Calculations on KNa3MnO4 (P-1) with PBE+U yield a volume of 14.6 Å³/atom.